With r2SCAN, we obtain for BaNb4O6 [P4/mmm, tetragonal] a λep⟨(ħω)²⟩ in r²SCAN, including any correction for spin–orbit coupling of 352 meV² and a logarithmic moment ω_log of the Eliashberg spectral function at the r2SCAN level, after any spin-orbit correction of 29.5 meV. With r2SCANh, we obtain for SrCaGe [Pnma, orthorhombic] a calculated direct band gap of 1.11 eV, a ρ of 3.63 g/cm3 and a signed distance to the hull of all other phases (positive above) of -33 meV per atom. Calculations on InZr3N2 [P63/mmc] with phonons alone in r2SCAN, at 300 K yield an electron λ_mfp (300 K, r2SCAN) of 2.9 nm. Calculations on defect chalcopyrite zinc gallium selenide with at 0 K, r2SCAN yield a maximum clamped Pockels coefficient r^S of 3.85 pm/V, a highest ratio of constant-strain n³r to relative permittivity along the field of 6.90 pm/V and a clamped Pockels figure of merit n³r maximised over direction of 67.4 pm/V.